DFT (LDA) predicts that Ti2VSSe5 in #156 has a total magnetic moment per atom of 0.1 μ_B/atom.
GAM predicts that Co3CuAl3 in #160 has a total magnetic moment per atom of 0.6 μ_B/atom.
rVV10 gives HfZrVSe6 in #146 (using the HfZrVS6 cell parameters) a total magnetic moment per atom of 0.1 μ_B/atom.
DFT (LDA) predicts that Pb2Cr3As2O2 in I-4m2 (-3% biaxial strain in the (001) plane, other dimensions held) has a total magnetic moment per atom of 0.4 μ_B/atom.